First-principles data

ordered LiSrP₀.₅Sb₀.₅ in P6̄m2 was studied in GGA-PBEsol, where its me* equals 0.39 mₑ.

Zr₂SnS₅Se in P3m1 was studied in rVV10, where its me* equals 0.55 mₑ.